Simulation summary

## methanol on the bare TaC(100) surface, non-dissociative adsorption, θ = 0.78 nm⁻²
RPBE results
shortest O_ads–Ta_surf bond distance: 2.45 Å